When the (11-20) surface plane of rhombohedral AuNSr$_{2}$ (R-3m) (5.7 Å film) is calculated with HISS, the calculated energy band gap is 0.5 eV. When monoclinic CTiZr (C2/m) is calculated with r²SCAN, the calculated energy band gap is 0.0 eV. When monoclinic Cs$_{2}$Rh$_{2}$S$_{3}$Se (Cm) is calculated with M05, the calculated energy band gap is 2.8 eV. We ran HSEsol on the (100) surface plane of orthorhombic CuNi (Pnma) (10.5 Å film) and found that its calculated energy band gap is 0.0 eV.